First-principles data

## two-atom system of uncharged Ga and Kr in free space, pair energy minus the sum of the isolated-atom energies, lowest state found
scalar-relativistic ωB97M-V results
remark: not checked against measurements
V(r = 2 Å): 3.397 eV
V(r = 2.2 Å): 1.763 eV
V(r = 2.4 Å): 0.903 eV
V(r = 2.6 Å): 0.442 eV
V(r = 2.8 Å): 0.197 eV
V(r = 3 Å): 0.069 eV

## B2 RhAl in Pm-3m
rev-vdW-DF2 results
Δ_fH at T = 298 K within the harmonic approximation: -1.067 eV/atom

## non-crystalline Al2O3, one Ar atom, at the limiting aperture of a single model cell, centered 2.03 Å from the closest atom of the undeformed glass, with a nearest contact of 2.37 Å from diffusant Ar to network Al
transition-state theory on r2SCAN+rVV10 results
remark: not checked against measurements; a learned potential made the glass; bonds of the glass change; the gas only turns or shifts at the saddle; uncertain by an order of magnitude or more; a real film may be far more permeable
log_10 of the 25 °C dilute-gas permeability through that cell, expressed in mol s⁻¹ m⁻¹ Pa⁻¹: -94.0
log_10 of the 200 °C dilute-gas permeability through that cell, expressed in mol s⁻¹ m⁻¹ Pa⁻¹: -64.6
log_10 of the 400 °C dilute-gas permeability through that cell, expressed in mol s⁻¹ m⁻¹ Pa⁻¹: -49.6

## sinoite (Si2N2O), Va_N, total magnetic moment 0 μB for q = +3 and 1 μB for q = +2
hybrid DFT (HSE06) results
remark: the same atoms are lower as another defect; one charge is never the lowest (negative U); one vibration describes it poorly; such barriers missed their lab check, and real ones can be far lower
non-radiative electron-capture barrier by Marcus theory, starting from charge state +3: 1.06 eV
classical hole trapping barrier from configuration-coordinate potential energy curves, defect charge +2 before capture: 0.31 eV
Marcus barrier for hole capture in charge state +2: 0.26 eV